RuPdSi2 (Fm-3m)
functional: r2SCAN
volume: 13.2 Å³/atom

NbTaMo4 (Cmmm)
functional: r2SCAN
volume: 16.3 Å³/atom